{"compound": "bare Ta(110)", "system": "surface Ta atom (bonded to 10 Ta, and to Ti of the adsorbate; 0.3 Å below the adsorbate-free surface's top heavy atom) beside the adsorbed product of the step TiCl3* → TiCl2* + Cl* (earlier: TiCl4 dissociates at its bond to Cl), coverage 0.81 per nm²", "method": "r²SCAN+rVV10", "remark": "may be in another magnetic state; the product may have lower forms", "shortest Ta-Ta bond distance [Å]": 2.65, "longest Ta–Ta bond length [Å]": 3.27, "distance from surface Ta to the bonded Ti atom of the adsorbate [Å]": 2.40}